DFT results

crystal; space group; case; method; result
ScPb2NbO6; Pmm2; +1% uniaxial strain along [010]; DFT-r2SCAN; "cell parameter a 4.014 Å; unit-cell parameter b 8.169 Å; c lattice constant 4.259 Å; crystal density 7.710 g cm⁻³; average nearest-neighbor distance 2.043 Å; minimum first-shell coordination distance d_min of O 1.816 Å"
TiWO5; Amm2; under biaxial strain of -2.4% in the (001) plane; DFT-PBEsol; "cell parameter a 3.670 Å; unit-cell parameter b 3.710 Å; c lattice constant 12.94 Å; crystal density 5.877 g cm⁻³; average nearest-neighbor distance 1.850 Å; minimum first-shell coordination distance d_min of O 1.789 Å"
Cd5Zn3S4Se4; Cm; -; DFT-r2SCAN; "cell parameter a 27.18 Å; unit-cell parameter b 4.104 Å; c lattice constant 7.136 Å; crystal density 5.036 g cm⁻³; average nearest-neighbor distance 2.491 Å; β (conventional cell) 95.11 degrees"
Ni4Si3Ge; Pm; -; DFT-PBEsol; "cell parameter a 5.181 Å; unit-cell parameter b 3.358 Å; c lattice constant 5.584 Å; crystal density 6.693 g cm⁻³; average nearest-neighbor distance 2.279 Å; β (conventional cell) 90.07 degrees"